Calculated properties

Ga$_{2}$At$_{3}$ in I4$_{1}$/amd / r2SCAN / mean atomic volume: 37.7 Å^3/atom
SrIr$_{2}$P$_{2}$ in P3$_{2}$21 / r2SCAN+rVV10 / mean atomic volume: 18.4 Å^3/atom